Within DFT-HSE06, Br₈Co₂RbSb [R3̄] is found to have a largest sphere-integrated Co moment magnitude of 2.58 μ_B.

CsCrVCl6 [P312] was studied in DFT-HSE06, where its largest sphere-integrated Cr moment magnitude equals 2.81 μ_B and its largest sphere-integrated V moment magnitude equals 2.48 μ_B.

CuNaO₄P [P2₁/c] was studied in DFT-HSE06, where its largest sphere-integrated Cu moment magnitude equals 0.80 μ_B.

Ba₄IrO₆ [R3̄c] was studied in DFT-HSE06, where its largest sphere-integrated Ir moment magnitude equals 0.52 μ_B.